First-principles data

an isolated pair of neutral Rb and Ba atoms (lowest electronic state found, classical scattering by the repulsive part of the potential, by centre-of-mass energy) was studied in scalar-relativistic r²SCAN (remark: not checked against measurements), where its momentum-transfer cross section (at 100 eV) equals 6.09 Å², its momentum-transfer cross section (at 300 eV) equals 3.61 Å², its momentum-transfer cross section (at 1000 eV) equals 1.89 Å² and its momentum-transfer cross section (at 3000 eV) equals 0.998 Å².
Within scalar-relativistic LDA, a pair of neutral Ga and Re atoms in vacuum (lowest electronic state found, classical scattering, repulsive part of the potential, vs. center-of-mass energy) (remark: not checked against measurements) is found to have a momentum-transfer cross section (at 100 eV) of 4.46 Å², a momentum-transfer cross section (at 300 eV) of 2.87 Å², a momentum-transfer cross section (at 1000 eV) of 1.64 Å² and a momentum-transfer cross section (at 3000 eV) of 0.929 Å².